First-principles data

DFT (r2SCAN) run on YNiAl in P-62m, (10-10) surface, 6.0 Å film finished: vacuum work function = 2.87 eV
SevenNet-l3i5+D3(BJ) (machine-learned potential) run on scandium indium gallium oxide Sc2InGaO6 in R3 finished: G_VRH = 69.60 GPa, Young's modulus E in the Hill approximation = 184.8 GPa, highest Γ-point phonon frequency of the simulation cell = 628.0 cm⁻¹, mixing energy relative to ScInO3 and ScGaO3 in the R3c structure = 10.39 meV per atom, Voigt-Reuss-Hill Poisson ratio ν_VRH = 0.328, polycrystalline longitudinal elastic wave velocity v_l = 7.159 km s⁻¹
PBE0@PBE run on MgZnSSe in P3m1, (11-20) facet, slab thickness = 12.1 Å finished: theoretical energy band gap = 4.05 eV
PBEsol+D3 run on In3Sb3Se2STe6, 2D sheet (remark: doubtful) finished: CBM depth below vacuum = 4.85 eV
DFT (LDA) run on Fe3Pt2Pd3Ni4 in P2/m, Cu substituting for Ni (next to 4 Fe, 2 Ni, 3 Pd and 3 Pt), 25% Cu finished: mean density of states in a window of roughly ±0.4 eV centred on E_F = 0.958 states/eV per atom, spin polarisation near the Fermi level = -53.95 %, net μ_spin per cell = 12.99 μ_B, largest atomic spin magnetic moment = 3.067 μ_B
DFT (r2SCAN) run on rock salt CaSe in Fm-3m, Bi dopant on a Ca site, substituted fraction x = 1/16 (remark: doubtful: the moment doesn't fit the electron count, so bands are partly filled on this k-mesh) finished: net μ_spin per cell = 0.775 μ_B, largest atomic spin magnetic moment = 0.278 μ_B
PW91 run on hcp Al finished: mean density of states in a window of roughly ±0.2 eV centred on E_F = 0.410 states/eV per atom, ⟨v_F⟩ = 15.10 10⁵ m/s
DFT (PBE) run on TlBiSeTe in R3m, (11-20) facet, slab thickness = 4.4 Å finished: valence band maximum below the vacuum level = 4.75 eV